Relaxed structures from a DFT study of a Ga vacancy near the interface of Al2O3 on In0.5Ga0.5As(110)

They can include metastable forms and reference structures, such as a clean host or a free molecule. Learned potentials proposed many of the starting structures, and made any amorphous part.

A periodic cell (Al60As54Ga29H4In24O90, net moment 1 μB), relaxed in r2SCAN:
261
Lattice="11.849 0 0 0 12.4576 0 0.4713 -0.3127 30.4117" pbc="T T T"
As 1.628 4.129 0.14
As 1.602 8.246 0.19
As 7.34 8.294 0.187
As 1.598 12.436 0.324
As 7.8 4.184 0.443
Ga 3.064 6.197 0.486
Ga 9.055 1.941 0.662
Ga 8.878 6.49 0.684
Ga 8.916 10.069 0.737
As 7.703 12.313 0.809
Ga 2.72 2.09 0.886
Ga 2.699 10.306 0.856
H 8.506 12.339 2.095
In 0.198 4.127 2.361
In 0.248 8.221 2.447
In 6.081 4.163 2.503
In 6.023 8.216 2.477
In 0.137 12.358 2.52
As 10.461 2.035 2.64
As 4.422 2.108 2.637
As 4.396 6.165 2.581
As 10.411 6.204 2.577
As 10.413 10.242 2.661
As 4.36 10.265 2.653
In 5.827 12.392 2.736
As 1.653 4.083 4.592
As 7.63 4.067 4.611
As 1.713 8.192 4.634
As 7.59 8.217 4.599
Ga 3.035 2.012 4.719
Ga 9.041 1.994 4.713
Ga 3.091 6.102 4.666
Ga 8.991 6.149 4.657
Ga 3.02 10.287 4.745
Ga 8.951 10.298 4.681
As 1.654 12.386 4.679
As 7.575 12.389 4.703
In 11.849 3.946 6.648
In 11.832 -0.004 6.736
In 6.082 4.013 6.746
As 4.42 6.086 6.745
As 10.346 6.13 6.723
In 5.999 8.176 6.7
In 11.913 8.214 6.667
As 10.312 10.305 6.737
As 4.432 1.959 6.769
As 4.42 10.288 6.768
As 10.125 2.016 6.902
In 6.091 12.337 6.894
Ga 3.014 1.949 8.815
As 7.74 3.927 8.771
As 1.59 3.99 8.781
Ga 2.996 6.03 8.769
Ga 8.957 6.05 8.789
As 1.657 8.154 8.752
As 7.598 8.156 8.774
Ga 3.008 10.235 8.799
Ga 8.874 10.292 8.778
As 1.623 12.34 8.801
As 7.786 0.032 8.86
As 10.12 1.909 10.817
In 6.087 3.9 10.818
As 4.44 5.998 10.78
In 5.991 8.101 10.836
In 11.9 8.141 10.822
As 4.415 10.204 10.841
As 10.304 10.238 10.816
In 6.056 12.264 10.784
In 11.842 -0.073 10.877
As 4.414 1.881 10.878
In 11.838 3.861 10.901
As 10.33 6.044 10.875
Ga 3.098 5.975 12.843
As 1.726 8.07 12.844
Ga 8.857 10.234 12.812
As 1.698 3.936 12.934
Ga 8.907 5.994 12.905
As 7.567 8.098 12.94
Ga 3.084 10.153 12.9
As 1.719 12.236 12.9
Ga 3.075 1.87 12.97
Ga 8.991 1.864 12.987
As 7.552 3.927 13.015
As 7.505 12.303 13.007
In 11.825 8.056 14.78
As 10.281 10.139 14.778
As 10.315 5.94 14.949
In 11.892 12.185 14.885
As 4.363 6.017 14.968
In 6.004 8.055 15.047
As 4.407 10.135 15.024
As 10.432 1.845 15.069
As 4.4 1.883 15.138
In 6 3.937 15.145
In 12.015 3.938 15.059
In 6.022 12.241 15.208
Ga 2.577 6.315 16.643
Ga 2.7 9.907 16.78
Ga 8.995 10.054 16.848
Ga 2.799 1.947 17.02
As 1.633 12.203 16.997
As 7.931 3.691 17.067
Ga 9.028 5.903 17.051
As 1.044 8.137 17.079
As 7.9 12.263 17.11
As 7.588 7.947 17.193
As 1.506 4.158 17.322
Ga 9.718 1.767 17.437
O 3.57 6.684 18.238
H 3.469 9.486 18.205
O 10.387 10.028 18.259
H 7.211 3.808 18.398
O 10.889 2.885 18.518
O 3.427 1.488 18.91
O 9.99 5.561 18.877
O 10.469 0.56 18.999
O 4.993 4.145 19.111
Al 11.041 11.407 19.146
Al 11.401 4.513 19.158
Al 2.151 0.176 19.324
Al 3.832 5.403 19.392
Al 3.882 8.034 19.354
Al 7.093 8.513 19.617
O 5.292 9.139 19.552
O 8.097 9.956 19.644
Al 9.796 9.171 19.715
O 0.812 11.239 19.797
O 8.822 7.737 19.885
Al 11.212 1.885 20.005
Al 4.037 2.77 19.972
O 6.32 11.691 19.989
O 2.811 4.182 20.224
O 3.266 11.302 20.193
O 1.141 1.409 20.287
Al 9.019 6.096 20.261
O 2.308 8.405 20.296
Al 4.947 10.691 20.338
O 5.962 2.377 20.412
Al 6.264 4.099 20.36
O 0.704 5.737 20.391
O 4.569 6.679 20.407
O 7.365 5.468 20.51
Al 1.94 10.139 20.531
O 11.332 8.614 20.649
O 10.113 10.821 20.732
Al 6.35 0.758 20.774
O 10.979 3.656 20.79
Al 8.17 11.263 20.755
Al 0.821 7.447 20.861
O 8.09 0.599 21.09
O 6.759 8.02 21.39
Al 1.686 4.675 21.495
Al 5.92 6.43 21.55
O 10.697 1.225 21.683
O 3.58 2.211 21.662
Al 1.895 1.846 21.814
O 5.427 4.609 21.857
O 9.846 5.993 21.88
Al 11.234 10.021 21.95
O 5.264 0.458 22.067
O 5.034 10.255 22.094
Al 9.043 1.469 22.238
O 1.245 10.017 22.153
Al 10.227 4.268 22.27
O 7.796 10.559 22.377
O 1.177 3.262 22.534
Al 6.505 9.313 22.548
O 8.768 3.199 22.616
O 2.65 5.508 22.707
O 0.598 7.126 22.684
O 1.452 0.555 22.969
Al 4.844 2.025 22.994
Al 10.662 7.215 22.999
Al 11.504 0.477 23.066
O 5.201 6.68 23.134
O 10.456 8.945 23.149
Al 4.784 11.657 23.243
Al 4.354 5.099 23.321
O 11.071 11.297 23.284
O 8.969 0.494 23.712
O 11.16 4.449 23.741
Al 1.998 9.72 23.722
O 2.917 8.237 23.828
O 6.473 2.014 23.88
Al 1.988 6.681 23.909
Al 7.985 11.444 23.95
O 4.304 3.48 24.03
O 4.112 0.785 24.148
Al 7.611 3.353 24.117
O 3.25 10.938 24.141
O 6.171 8.798 24.177
O 6.286 11.74 24.183
Al 0.497 3.059 24.32
O 11.209 1.621 24.367
Al 4.555 7.713 24.395
Al 2.374 0.629 24.501
O 6.931 4.81 24.645
O 10.166 6.788 24.629
Al 10.742 10.087 24.581
O 3.636 6.082 24.902
O 0.721 9.732 24.905
O 8.885 10.316 24.941
O 2.095 2.303 24.962
Al 9.529 1.335 25.236
Al 6.019 0.704 25.288
O 8.842 2.976 25.349
Al 11.268 5.402 25.28
O 0.94 6.462 25.391
Al 3.723 2.87 25.579
O 12.125 3.903 25.879
Al 6.583 8.573 25.896
O 2.081 -0.143 26.045
O 7.747 0.517 25.958
Al 3.357 11.088 25.981
O 7.555 7.075 26.06
O 4.847 8.243 26.115
Al 9.305 7.099 26.162
O 5.033 1.864 26.332
Al 6.877 5.377 26.279
O 4.967 11.547 26.301
O 10.795 10.38 26.35
Al 3.807 5.677 26.641
O 3.016 4.056 26.745
O 10.224 5.71 26.767
O 2.545 9.771 26.821
Al 0.672 10.007 26.765
Al 9.013 10.162 26.779
O 10.115 1.48 26.882
O 7.163 9.888 26.915
O 5.401 5.508 27.073
Al 1.207 6.886 27.148
Al 9.013 3.118 27.156
Al 1.35 3.731 27.29
O 9.475 8.437 27.29
O 2.926 7.029 27.428
O 7.761 4.379 27.474
Al 3.765 8.628 27.511
O 12.167 8.342 27.582
Al 7.951 0.403 27.73
Al 5.788 10.802 27.692
Al 1.779 0.369 27.834
O 0.966 2.023 27.82
O 0.765 5.344 27.959
O 0.512 11.509 27.956
O 9.105 11.526 27.974
Al 4.978 1.278 28.089
O 6.308 -0.053 28.296
O 3.418 0.599 28.255
Al 11.107 1.911 28.257
O 8.058 2.058 28.26
O 10.43 3.566 28.318
Al 10.877 5.272 28.364
O 4.767 9.647 28.467
Al 10.686 8.31 28.636
Al 6.969 3.391 28.847
Al 10.744 11.533 28.808
O 5.442 2.653 29.005
O 10.518 6.664 29.36
O 10.708 0.759 29.508
O 10.591 9.865 29.504
H 4.603 5.899 29.746

A periodic cell (Al60As54Ga29H4In24O90, charge +1), relaxed in r2SCAN:
261
Lattice="11.849 0 0 0 12.4576 0 0.4713 -0.3127 30.4117" pbc="T T T"
As 1.721 4.144 0.12
As 1.694 8.231 0.19
As 7.373 8.265 0.196
As 1.691 12.438 0.292
As 7.84 4.149 0.423
Ga 3.169 6.199 0.489
Ga 9.077 1.889 0.576
Ga 8.924 6.465 0.659
Ga 8.964 10.024 0.725
Ga 2.829 2.106 0.817
Ga 2.801 10.303 0.799
As 7.743 12.27 0.792
H 8.559 12.281 2.069
In 0.306 4.174 2.335
In 0.33 8.227 2.433
As 10.565 2.04 2.519
In 6.158 4.178 2.488
As 10.48 6.209 2.548
In 6.119 8.221 2.506
In 0.244 12.336 2.484
As 4.516 2.126 2.594
As 4.482 6.18 2.615
As 10.489 10.248 2.631
As 4.438 10.255 2.64
In 5.869 12.397 2.686
Ga 8.838 2.032 4.233
As 1.743 -0.029 4.644
Ga 3.095 2.065 4.629
As 1.706 4.106 4.584
As 1.771 8.222 4.64
As 7.714 8.253 4.62
As 7.71 4.129 4.66
Ga 3.144 6.138 4.687
Ga 9.136 6.198 4.657
Ga 3.084 10.33 4.72
Ga 9.1 10.321 4.686
As 7.655 12.399 4.693
In 11.9 0.484 6.64
In 11.882 3.571 6.606
As 10.48 5.973 6.716
As 4.507 6.145 6.745
In 0.107 8.243 6.676
In 6.092 8.237 6.696
As 4.514 10.343 6.731
As 10.499 10.539 6.705
In 6.066 0.018 6.802
As 4.413 2.032 6.753
In 6.079 4.036 6.75
As 1.661 -0.012 8.718
As 1.644 4.062 8.712
Ga 3.042 6.142 8.743
As 1.708 8.249 8.749
Ga 3.049 10.349 8.725
Ga 9.09 10.363 8.74
As 9.14 2.014 8.796
Ga 9.09 6.143 8.774
As 7.717 8.249 8.752
As 7.647 -0.01 8.92
Ga 3.045 2.037 8.857
As 7.655 4.043 8.89
In 11.974 -0.057 10.843
As 4.44 6.159 10.789
In 6.055 8.23 10.809
As 4.455 10.32 10.754
As 10.361 10.329 10.842
As 4.402 2.026 10.929
In 11.981 4.088 10.859
As 10.38 6.161 10.892
In 11.978 8.252 10.854
In 5.987 -0.028 10.985
As 10.307 2.022 10.984
In 6.012 4.076 10.973
Ga 3.147 10.316 12.842
Ga 8.902 10.337 12.848
As 1.738 -0.088 12.918
As 1.736 4.084 12.946
Ga 3.098 6.165 12.862
As 7.588 8.224 12.936
As 1.749 8.25 12.904
Ga 3.085 2.003 13.039
Ga 8.985 6.174 12.963
As 7.565 -0.037 13.053
Ga 8.905 2.029 13.068
As 7.578 4.124 13.064
In 11.836 -0.132 14.866
In 11.93 8.315 14.939
As 10.246 10.276 14.854
As 4.544 10.383 14.864
As 10.444 2.033 15.003
In 12.018 4.1 15.046
As 4.354 6.165 14.979
As 10.411 6.168 14.997
In 5.984 8.213 15.039
As 4.434 1.998 15.164
In 5.976 4.094 15.189
In 6.194 -0.021 15.341
Ga 2.592 6.462 16.693
Ga 2.993 10.309 16.733
As 1.593 -0.087 16.918
Ga 8.898 10.261 16.923
Ga 2.778 2.037 17.021
As 7.917 3.82 17.008
Ga 9 6.018 17.018
As 1.353 8.487 17.149
As 7.554 8.061 17.164
Ga 9.607 1.735 17.346
As 1.485 4.266 17.317
As 7.794 -0.029 17.449
H 3.968 10.424 17.971
H 7.178 3.98 18.322
O 3.571 6.638 18.326
O 10.315 9.988 18.276
O 10.814 2.824 18.461
O 3.387 1.447 18.89
O 9.964 5.542 18.856
O 10.462 0.493 19.01
O 4.969 4.061 19.131
Al 11.337 4.444 19.1
Al 10.968 11.343 19.193
Al 2.092 0.136 19.285
Al 3.78 5.281 19.402
Al 3.85 7.843 19.579
Al 7.025 8.438 19.612
O 5.149 9.023 19.575
Al 9.727 9.097 19.714
O 8.036 9.866 19.677
O 0.776 11.18 19.724
O 8.749 7.655 19.864
Al 11.165 1.824 19.966
Al 4.013 2.678 19.986
O 6.254 11.556 20.068
O 2.763 4.078 20.229
O 3.186 11.274 20.243
O 1.099 1.357 20.271
Al 8.987 6.024 20.253
O 2.281 8.362 20.344
Al 4.842 10.606 20.333
O 5.923 2.29 20.406
Al 6.233 4.008 20.387
O 0.695 5.695 20.407
O 7.335 5.383 20.535
O 4.509 6.495 20.524
Al 1.868 10.105 20.532
O 10.94 3.603 20.745
O 11.27 8.538 20.66
Al 6.302 0.667 20.756
O 10.058 10.746 20.752
Al 8.083 11.19 20.76
Al 0.772 7.39 20.892
O 8.035 0.519 21.1
O 6.685 7.94 21.386
Al 1.647 4.607 21.495
Al 5.928 6.313 21.605
O 10.658 1.179 21.679
O 3.541 2.138 21.672
Al 1.852 1.777 21.799
O 5.434 4.489 21.914
O 9.814 5.929 21.872
Al 11.16 9.95 21.969
O 5.235 0.405 22.081
O 1.17 9.963 22.149
O 4.963 10.176 22.106
Al 8.999 1.399 22.227
Al 10.2 4.196 22.246
O 7.747 10.474 22.391
O 1.133 3.192 22.528
Al 6.443 9.244 22.545
O 8.735 3.135 22.605
O 2.611 5.436 22.716
O 0.556 7.076 22.706
O 1.409 0.489 22.961
Al 4.814 1.969 22.994
Al 10.615 7.149 23.002
Al 11.461 0.414 23.054
O 5.188 6.587 23.174
O 10.405 8.877 23.177
Al 4.75 11.598 23.24
Al 4.312 5.022 23.337
O 11.02 11.237 23.298
O 8.923 0.429 23.709
O 11.123 4.382 23.725
Al 1.95 9.659 23.709
O 2.88 8.178 23.824
O 6.443 1.962 23.889
Al 1.95 6.617 23.913
Al 7.945 11.373 23.945
O 4.263 3.41 24.047
Al 7.588 3.299 24.107
O 3.193 10.892 24.131
O 4.085 0.732 24.166
O 6.125 8.732 24.181
O 6.247 11.678 24.197
Al 0.46 2.988 24.304
O 11.17 1.553 24.363
Al 4.516 7.646 24.403
Al 2.341 0.554 24.488
O 10.116 6.71 24.626
Al 10.705 10.032 24.599
O 6.917 4.751 24.655
O 3.588 6.023 24.911
O 0.684 9.675 24.91
O 2.052 2.227 24.968
O 8.852 10.264 24.959
Al 9.495 1.271 25.223
Al 6.003 0.67 25.267
O 8.813 2.914 25.347
Al 11.223 5.332 25.265
O 0.897 6.394 25.392
Al 3.688 2.78 25.581
O 12.08 3.835 25.865
Al 6.543 8.508 25.899
O 2.049 -0.21 26.043
O 7.713 0.467 25.963
Al 3.317 11.012 25.969
O 7.513 7.011 26.074
O 4.809 8.175 26.128
Al 9.263 7.029 26.157
O 5.023 1.806 26.344
Al 6.842 5.309 26.287
O 4.918 11.455 26.319
O 10.765 10.316 26.379
Al 3.776 5.606 26.641
O 2.99 3.982 26.739
O 10.188 5.644 26.766
O 2.513 9.7 26.827
Al 0.65 9.941 26.766
Al 8.97 10.094 26.786
O 10.082 1.407 26.873
O 7.126 9.814 26.93
Al 8.977 3.046 27.15
O 5.367 5.432 27.086
Al 1.179 6.813 27.139
Al 1.321 3.667 27.253
O 9.442 8.366 27.289
O 2.895 6.954 27.44
O 7.725 4.304 27.485
Al 3.731 8.559 27.526
O 12.148 8.271 27.586
Al 7.912 0.335 27.726
Al 5.746 10.728 27.701
Al 1.76 0.319 27.811
O 0.945 1.974 27.82
O 0.738 5.267 27.952
O 0.499 11.457 27.961
O 9.067 11.461 27.982
Al 4.964 1.213 28.086
O 3.389 0.574 28.246
Al 11.087 1.851 28.224
O 6.277 -0.126 28.305
O 8.037 1.986 28.278
O 10.398 3.498 28.314
Al 10.852 5.201 28.349
O 4.728 9.576 28.5
Al 10.662 8.248 28.616
Al 10.721 11.471 28.767
Al 6.947 3.32 28.855
O 5.428 2.565 29.05
O 10.515 6.6 29.356
O 10.698 0.704 29.489
O 10.59 9.807 29.488
H 4.735 5.898 29.777

A periodic cell (Al60As54Ga29H4In24O90, charge +1), relaxed in r2SCAN:
261
Lattice="11.849 0 0 0 12.4576 0 0.4713 -0.3127 30.4117" pbc="T T T"
As 1.675 4.114 0.173
As 1.661 8.245 0.206
As 7.374 8.269 0.2
As 1.646 12.437 0.331
As 7.827 4.137 0.44
Ga 3.108 6.188 0.502
Ga 9.073 1.897 0.697
Ga 8.908 6.455 0.67
Ga 8.944 10.037 0.767
Ga 2.761 10.314 0.843
Ga 2.79 2.084 0.89
As 7.741 12.283 0.969
H 8.582 12.291 2.232
In 0.253 4.113 2.383
In 6.141 4.158 2.508
In 0.304 8.223 2.451
In 6.071 8.221 2.477
In 0.192 12.362 2.519
As 4.465 6.162 2.59
As 10.473 6.194 2.558
As 4.436 10.277 2.644
As 10.498 2.025 2.695
As 4.489 2.107 2.661
As 10.469 10.244 2.68
In 5.883 12.403 2.911
As 1.75 4.099 4.596
As 7.698 4.1 4.63
Ga 9.067 6.179 4.616
As 1.801 8.22 4.622
As 7.669 8.233 4.583
Ga 3.132 2.032 4.74
Ga 8.999 1.994 4.714
Ga 3.173 6.139 4.67
Ga 3.112 10.325 4.723
Ga 8.992 10.322 4.676
As 1.745 12.407 4.658
As 7.598 12.39 4.975
In 6.06 8.241 6.643
In 6.091 4.045 6.702
In 0.201 4.174 6.688
As 4.514 6.137 6.739
As 10.405 6.196 6.701
In 0.181 8.237 6.657
As 4.532 10.354 6.737
As 10.422 10.351 6.698
In 0.181 -0.019 6.763
As 4.542 1.946 6.795
As 10.434 2.095 6.779
In 6.21 12.358 7.345
Ga 3.132 10.263 8.749
As 1.812 -0.06 8.783
As 8.957 1.957 8.8
Ga 3.137 2.063 8.817
As 1.762 4.118 8.775
As 7.727 4.107 8.809
Ga 3.126 6.175 8.771
Ga 9.12 6.155 8.806
As 7.633 8.148 8.766
As 1.732 8.23 8.755
Ga 9.278 9.899 8.761
In 6.169 -0.078 10.333
In 0.171 -0.016 10.801
As 10.419 2.103 10.833
As 4.505 6.138 10.804
As 4.523 10.334 10.758
As 10.386 10.362 10.835
As 4.512 1.949 10.86
In 6.071 4.04 10.906
In 0.211 4.161 10.87
As 10.415 6.195 10.906
In 6.056 8.233 10.884
In 0.179 8.261 10.859
As 7.544 -0.016 12.685
Ga 3.19 10.341 12.814
Ga 8.888 10.367 12.821
As 1.759 -0.083 12.896
Ga 8.961 2.003 12.909
As 1.81 4.068 12.936
Ga 3.147 6.154 12.861
As 7.64 8.222 12.949
As 1.805 8.259 12.892
Ga 3.168 1.974 12.977
As 7.631 4.105 13.003
Ga 9.02 6.166 12.975
In 11.858 -0.109 14.847
As 10.265 10.297 14.811
As 4.59 10.396 14.82
As 10.437 2.037 14.924
In 11.962 8.339 14.913
In 12.05 4.077 15.012
As 4.396 6.161 14.976
As 10.461 6.17 14.994
In 6.01 8.217 15.031
In 6.264 -0.004 15.1
As 4.468 1.989 15.12
In 6.017 4.077 15.12
Ga 2.613 6.465 16.676
Ga 3.057 10.358 16.707
As 1.612 -0.074 16.899
Ga 8.915 10.253 16.884
Ga 2.808 2.039 17.003
As 7.93 3.825 16.975
Ga 9.025 6.019 17.005
As 1.415 8.528 17.11
As 7.575 8.06 17.153
As 7.781 -0.03 17.286
Ga 9.599 1.75 17.299
As 1.498 4.266 17.294
H 4.037 10.498 17.938
H 7.162 3.985 18.273
O 3.565 6.636 18.324
O 10.309 9.995 18.262
O 10.821 2.817 18.432
O 9.963 5.546 18.845
O 3.386 1.451 18.886
O 10.429 0.491 19.009
O 4.97 4.062 19.132
Al 11.328 4.437 19.088
Al 10.957 11.349 19.187
Al 2.088 0.141 19.273
Al 3.781 5.281 19.4
Al 3.841 7.844 19.575
Al 7.021 8.443 19.603
O 5.143 9.025 19.558
Al 9.722 9.103 19.703
O 8.029 9.877 19.662
O 0.767 11.186 19.709
O 8.743 7.661 19.861
Al 11.146 1.82 19.954
Al 4.009 2.678 19.987
O 6.252 11.571 20.045
O 2.76 4.08 20.225
Al 8.982 6.027 20.244
O 3.177 11.272 20.223
O 1.085 1.358 20.26
O 2.271 8.361 20.338
Al 4.839 10.615 20.308
O 5.92 2.292 20.407
Al 6.23 4.009 20.393
O 0.685 5.691 20.403
O 7.331 5.383 20.526
O 4.503 6.498 20.521
Al 1.856 10.106 20.521
O 11.267 8.542 20.646
O 10.904 3.598 20.727
O 10.05 10.744 20.746
Al 6.295 0.669 20.763
Al 8.08 11.189 20.762
Al 0.761 7.387 20.89
O 8.03 0.518 21.098
O 6.676 7.945 21.377
Al 1.643 4.609 21.491
Al 5.92 6.317 21.604
O 10.647 1.18 21.679
O 3.529 2.139 21.671
Al 1.837 1.779 21.79
O 5.428 4.494 21.914
O 9.804 5.929 21.866
Al 11.152 9.947 21.964
O 5.222 0.404 22.079
O 1.162 9.967 22.142
O 4.956 10.183 22.085
Al 8.99 1.398 22.232
Al 10.183 4.194 22.239
O 7.737 10.476 22.389
O 1.113 3.195 22.516
Al 6.429 9.248 22.539
O 8.72 3.132 22.609
O 2.602 5.436 22.715
O 0.543 7.073 22.703
O 1.395 0.494 22.958
Al 4.8 1.964 23.001
Al 10.601 7.146 23.002
Al 11.447 0.414 23.055
O 5.177 6.59 23.172
O 10.393 8.875 23.168
Al 4.733 11.594 23.233
Al 4.302 5.024 23.338
O 11.007 11.235 23.292
O 8.911 0.428 23.715
O 11.106 4.386 23.72
Al 1.937 9.659 23.708
O 2.864 8.176 23.818
O 6.425 1.954 23.899
Al 1.937 6.615 23.914
Al 7.93 11.373 23.949
O 4.251 3.411 24.048
Al 7.571 3.289 24.117
O 3.188 10.88 24.132
O 4.064 0.726 24.161
O 6.111 8.736 24.174
O 6.23 11.672 24.192
Al 0.439 2.993 24.301
O 11.157 1.552 24.367
Al 4.501 7.649 24.4
Al 2.32 0.568 24.487
O 10.098 6.715 24.627
Al 10.689 10.031 24.594
O 6.908 4.749 24.659
O 3.571 6.026 24.91
O 0.669 9.674 24.908
O 2.036 2.239 24.966
O 8.837 10.259 24.958
Al 9.483 1.265 25.237
Al 5.973 0.647 25.287
Al 11.204 5.336 25.265
O 8.799 2.907 25.356
O 0.879 6.397 25.392
Al 3.673 2.791 25.586
O 12.057 3.839 25.861
Al 6.529 8.516 25.895
O 2.029 -0.204 26.037
O 7.696 0.453 25.971
Al 3.305 11.023 25.967
O 7.5 7.018 26.076
O 4.793 8.185 26.121
Al 9.251 7.04 26.164
O 4.993 1.804 26.349
Al 6.829 5.313 26.29
O 4.909 11.48 26.314
O 10.749 10.328 26.371
Al 3.756 5.613 26.643
O 2.967 3.989 26.744
O 10.175 5.654 26.77
O 2.496 9.713 26.825
Al 0.63 9.95 26.768
Al 8.959 10.104 26.791
O 10.068 1.404 26.89
O 7.111 9.825 26.925
O 5.349 5.441 27.078
Al 1.157 6.819 27.142
Al 8.961 3.046 27.158
Al 1.294 3.668 27.25
O 9.43 8.378 27.298
O 2.875 6.965 27.437
O 7.709 4.307 27.491
Al 3.713 8.568 27.517
O 12.129 8.281 27.593
Al 7.896 0.336 27.738
Al 5.732 10.737 27.699
Al 1.735 0.327 27.806
O 0.916 1.978 27.828
O 0.723 5.268 27.956
O 0.476 11.467 27.971
O 9.052 11.462 28.005
Al 4.936 1.217 28.098
O 6.258 -0.121 28.314
O 3.364 0.563 28.255
Al 11.057 1.852 28.259
O 8.021 1.987 28.283
O 10.38 3.505 28.319
Al 10.836 5.207 28.354
O 4.713 9.583 28.487
Al 10.644 8.259 28.635
Al 10.705 11.482 28.804
Al 6.935 3.318 28.865
O 5.411 2.573 29.047
O 10.502 6.604 29.364
O 10.668 0.71 29.532
O 10.571 9.816 29.518
H 4.649 5.877 29.766
